rhombohedral lanthanum aluminate, pair made of Mg substituting for Al and Si substituting for Al (Mg(Al)–Si(Al)), lowest-energy configuration for each charge state; DD-r2SCAN (remark: rough, as the host's stress is far from linear; the supercell may bias an open shell's anisotropy; not checked against measurements); slope of the formation energy with tensile biaxial strain in the (001) plane (charge +1, Fermi level at the valence band top) -105 meV/%; slope of the formation energy with tensile strain under uniaxial stress along [100] (charge +1, Fermi level at the valence band top, minimum over orientations) -29 meV/%; slope of the formation energy with tensile strain under uniaxial stress along [100] (charge +1, Fermi level at the valence band top, maximum over orientations) -19 meV/%